With DFT-r2SCAN, we obtain for Co21Ga2B6 [No. 225] an epitaxial strain on MgAl2O4(001) (best simple symmetry-preserving lattice match) of 10 %.